First-principles data

TiI4 adsorbate on the (101) surface of α-cristobalite SiO2 with a single silanol coverage of 4.9 per nm², coverage 0.61 per nm², intact by rev-vdW-DF2//r2SCAN+rVV10 (remark: the same calculation in r2SCAN+rVV10 missed its lab check) → electronic adsorption energy ΔE_ads, exothermic negative -0.57 eV